Pd₃In (space group Pm-3m, cubic), (311) face, 4.8 Å thick layer by vdW-DF-C09 => average DOS within approximately ±0.2 eV of the Fermi level 0.619 states/eV per atom